Simulation summary

We ran one-shot HSE06 on r²SCAN+rVV10 orbitals and geometries on an unsupported orthorhombic SnO2(110) film (α-PbO2 type, Pbcn, 4 cation layers) (Miller indices referred to a 4.7 × 5.7 × 5.2 Å cell, 2 HF adsorbed per 39 Å² surface cell on each side) (remark: not checked against measurements; sensitive to the arrangement of H) and found that its ionisation energy change ΔIE from the bare film (bulk band-edge reference, two-face average) is 1.04 eV.